Simulation summary

Crystal	Symmetry	Case	Method	Remark	Result	expt.
CdO	-	(110)-cut slab, roughly 11 angstroms thick	HSE03	doubtful: this k-mesh is coarse for a metal	EA 4.21 eV	-
Mg3Nb6O11	P-3m1, No. 164	vanadium-on-Mg substitution (4-fold site), 1/6 substitution	DFT (PBEsol)	-	substitution energy E_sub 2.56 eV	-
In2S3	Cm	neutral H interstitial, 35-atom cell	DFT-LDA	-	theoretical maximum gap around the Fermi energy 0.730 eV; theoretical HOMO-LUMO energy gap ΔEHL 0.000 eV	undoped In2S3 (I41/amd): band gap = 2.1 eV
RhCuSe4	P2/m	-	r2SCAN+SOC	-	density of states within about 0.2 eV of the Fermi energy 0.156 states/eV per atom	-
BaRh3Ge2	Imma, No. 74	As-on-Ge substitution (AsGe), 1/12 substitution	r2SCAN+SOC	-	density of states within about 0.4 eV of the Fermi energy 0.366 states/eV per atom	-
Ga3SiCN3	Pm	O substituting for N (site 3 of 3), 1 in 12	HSE06 hybrid DFT	-	theoretical maximum gap around the Fermi energy 3.239 eV; theoretical HOMO-LUMO energy gap ΔEHL 0.000 eV	-
Fe5CoNi4	P4/mmm	(110) surface, 7.0 Å film	DFT (PBEsol)	-	net magnetization 1.82 μB per atom	-
Ti5VIr6	Immm	-	PET-OMat-S (machine-learned potential)	-	minimum optical phonon frequency ω_min at the Γ point (imaginary modes negative) 71.01 cm^-1	-
Pt3GeBi5	-	(10-10)-cut slab, about 11 Å thick, orientation given in the ordered crystal's axes, with antimony in place of the outermost bismuth	r2SCAN meta-GGA	-	WF 4.72 eV	-
BaPtPd2Ga4	R-3m, No. 166	neutral Pd on the Ga site (PdGa) (4-fold site), periodic cell with 32 atoms	r2SCAN meta-GGA	-	average displacement of first-nearest-neighbor atoms away from the defect site 0.158 Å; largest host-atom relaxation distance 0.224 Å	-
SrCo2PAs	I4mm	(100) surface, 7.6 Å film	DFT (PBEsol)	-	⟨dNN⟩ 2.355 Å; film thickness measured between the outermost atomic centers 6.263 Å; min. internuclear distance 2.095 Å	-
KCl3	P-1	(001) surface, 22.8 Å film	r2SCAN meta-GGA	-	⟨dNN⟩ 2.481 Å; film thickness measured between the outermost atomic centers 22.03 Å; min. internuclear distance 2.130 Å	-